hydroxylated monoclinic HfO₂ (001) facet with 7.6 μ-OH groups per nm², O atom (in C2H3O2; bonded to C, and to Hf of the surface) of reacted acetic acid (split into C2H3O2 (on Hf) and H (on O)), coverage 0.95 × 10¹⁴ cm⁻² by r²SCAN+rVV10 (remark: other products may be lower) -> r(O-C) 1.28 Å, adsorbate–surface O–Hf bond length 2.16 Å, z − z(top heavy atom of the adsorbate-free surface) 0.9 Å
α-cristobalite SiO₂(101) with OSiMe3 and OH coverages of 2.4 and 2.4 nm⁻², O atom (bonded to C and Al) of intact adsorbed AlMe2(OiPr), coverage 0.61 × 10¹⁴ cm⁻² by r²SCAN+rVV10 (remark: one of several forms of this termination) -> r(O-C) 1.41 Å, r(O-Al) 1.72 Å, z − z(top heavy atom of the adsorbate-free surface) -0.4 Å